When the Ta-Nb-Ru compound Ta14NbRu [#65] is calculated with r2SCAN meta-GGA, the heat of formation is -0.08 eV per atom.
When Cs2TlAsBr6 [#225] is calculated with r2SCAN+rVV10, the heat of formation is -1.23 eV per atom.
We ran r2SCAN meta-GGA on La2Ir5Ga4 [Fmmm] and found that its heat of formation is -0.75 eV per atom.
We ran r2SCAN+rVV10 on C14H18ClN3O4 [#2] and found that its heat of formation is -0.31 eV per atom.
We ran r2SCAN meta-GGA on Zr10Si3Sb3 [P-62m] and found that its heat of formation is -0.80 eV per atom.
We ran r2SCAN meta-GGA on the W-Fe compound WFe3 [#71] and found that its heat of formation is 0.13 eV per atom.
We ran r2SCAN meta-GGA on the Zr-Cu-Zn compound Zr3CuZn2 [#123] and found that its heat of formation is -0.24 eV per atom.
When ScNiAs (scandium nickel arsenide) [#62] is calculated with r2SCAN meta-GGA, the heat of formation is -1.09 eV per atom.
We ran r2SCAN+rVV10 on RbCeAuSe3 (rubidium cerium gold selenide) [#63] and found that its heat of formation is -1.39 eV per atom.
When ScZrPd2 [P4/mmm] is calculated with r2SCAN meta-GGA, the heat of formation is -0.74 eV per atom.
When Li4AlAsO6 [#5] is calculated with r2SCAN meta-GGA, the heat of formation is -2.32 eV per atom.
We ran r2SCAN+rVV10 on Na3PrNd2Te6 (sodium praseodymium neodymium telluride) [#12] and found that its heat of formation is -1.58 eV per atom.
We ran r2SCAN meta-GGA on K3NaPu2O6 (potassium sodium plutonium oxide) [#12] and found that its heat of formation is -2.58 eV per atom.
When the La-Co-Cd compound La4CoCd [#216] is calculated with r2SCAN meta-GGA, the heat of formation is -0.16 eV per atom.
When Ag2MnCr2S6 (silver manganese chromium sulfide) [#12] is calculated with r2SCAN meta-GGA, the heat of formation is -0.73 eV per atom.
When LiTl3Ce2S6 (lithium thallium cerium sulfide) [#12] is calculated with r2SCAN+rVV10, the heat of formation is -1.38 eV per atom.
When the La-Rh-Zn-In compound LaRhZnIn3 [#51] is calculated with r2SCAN meta-GGA, the heat of formation is -0.61 eV per atom.
When La2FeRuSi2 [P-4m2] is calculated with r2SCAN meta-GGA, the heat of formation is -0.62 eV per atom.
When the Cu-In-Sn compound Cu6InSn [#187] is calculated with r2SCAN meta-GGA, the heat of formation is 0.01 eV per atom.
When Cs3K3Te4Se2 [#189] is calculated with r2SCAN+rVV10, the heat of formation is -1.03 eV per atom.
We ran r2SCAN meta-GGA on Hf3FeB7 [Cmcm] and found that its heat of formation is -0.84 eV per atom.
We ran r2SCAN meta-GGA on Y2Rh5SnB2 (yttrium rhodium tin boride) [#127] and found that its heat of formation is -0.87 eV per atom.
We ran r2SCAN meta-GGA on La2Pt4AgGe3 (lanthanum platinum silver germanide) [#115] and found that its heat of formation is -0.91 eV per atom.
We ran r2SCAN meta-GGA on Sc4SeS4 [#12] and found that its heat of formation is -2.12 eV per atom.